Calculated properties

At the r²SCAN level, Mn_i in MgZn7Se8 (F-43m, No. 216) (atomically ordered alloy) shows a Mn–Se nearest-neighbour bond length for charge +2 of 2.50 angstrom and a Mn–Zn nearest-neighbour bond length for charge +1 of 2.44 angstrom.
According to HSE06, Mn_i in rhombohedral Bi2Se3 (remark: this charge state isn't settled) has a Mn–Se nearest-neighbour bond length for charge +2 of 2.72 angstrom.